First-principles data

With HSE06, we obtain for ScAlO3 (scandium aluminate) [No. 161] (ε_biax = +1.6% in the (0001) plane) a computed electronic band gap of 6.59 eV.